Simulation summary

We ran DFT (r2SCAN) on CdZn2Te3 (C2221, #20) and found that its hole conductivity effective mass (directional harmonic mean) is 0.223 m0. We ran PET-OMat-S (machine-learned potential) on TaAlSi (P3212, #153) and found that its ΔH_f is -0.35 eV/atom. We ran DFT (r2SCAN) on La4SiGeS2 (I-4m2) and found that its calculated electronic band gap is 0.00 eV. When Y2SSeH2 (P-3m1) is calculated with DFT (PBEsol), the average volume per atom is 15.3 Å3/atom.